Q: What does an optimally tuned hybrid (PBE-based, with a spin-orbit correction) give for KCdZn2(BO3)2F [P-31c]?
A: The calculated Eg^dir − Eg (optimally tuned hybrid) is 0.37 eV.

Q: What does r²SCAN give for V2Ga2C [P-3m1]?
A: The density is 6.56 g/cc, the energy of cohesion is 4.87 eV atom⁻¹ and the total DOS at the Fermi energy is 0.778 per eV per atom.

Q: What does r²SCAN give for Pt15RuAsS15 [P1]?
A: The density is 10.72 g/cc, the E_compound − E_competing phases is 103 meV per atom and the energy of cohesion is 4.77 eV atom⁻¹.

Task: estimate the r2SCAN+rVV10 result for Sn5Se9 [R-3m].
Answer: ΔEf -0.40 eV atom⁻¹